crystal	case	functional	remark	ΔE‡ relative to the separated reactants [eV]	activation energy E$_a$ referenced to the adsorbed state [eV]	increase in TS energy caused by the inhibitor, relative to the uninhibited surface, each at its best site [eV]
amorphous SiO$_2$ surface with an OH density of 4.1 nm⁻²	reaction O-H* + Ru(EtCp)(dmpd) → O-Ru(EtCp)* + Hdmpd (Ru(EtCp)(dmpd) = (2,4-dimethylpentadienyl)(ethylcyclopentadienyl)ruthenium) at a full inhibitor layer of butylphosphonic acid (bound by BuPO3H2 + OH* → PC4H10O3* + H2O; 3.4 per nm²), 1.45 nm² cell	ωB97M-V//r2SCAN+rVV10	not checked against measurements; from a constrained structure, not a true saddle; one patch of a glass that a learned potential made; the slab has a lower form	2.59	3.57	3.04